First-principles data

## cubic Ni2In3Sn (Pn-3m, cubic)
HSE results
Debye temperature from elastic constants: 293.2 K

## orthorhombic Ru3Co3Rh2 (Pmm2, orthorhombic)
GGA-PBEsol results
average volume per atom: 12.3 Å³/atom